DFT results

amorphous InGaZnO4 with 6.9 OH per nm², surface Zn atom (bonded to 3 O, and to Cl of the adsorbate; 0.8 Å below the adsorbate-free surface's top heavy atom) beside intact adsorbed Si2Cl6, coverage 0.86 per nm²
functional: HSE06 ΔSCF on r²SCAN+rVV10 geometries
remark: its lab check passed, but had no case like this; one small patch, and a learned potential made the glass; the surface is metastable, as it has a lower form; at best metastable, as a reacted form is lower; a bond of the surface opens
Zn 2p3/2 core-level shift with respect to the substrate line: 0.93 eV

hydroxylated wurtzite ZnO(0001), with 5.6 bridging OH per nm², surface Zn atom (bonded to 5 O; 1.2 Å below the adsorbate-free surface's top heavy atom; one of 2 alike) beside reacted EtSH (split into C2H5S (on Zn) and H (on O)), coverage 0.92 per nm²
functional: HSE06 ΔSCF on r²SCAN+rVV10 geometries
remark: its lab check passed, but had no case like this; the slab has an unscreened polarization field; the slab's own field lowers the top's lines by roughly 0.2 eV against the substrate's; other products may be lower
Zn 2p3/2 core-level shift with respect to the substrate line: 0.23 eV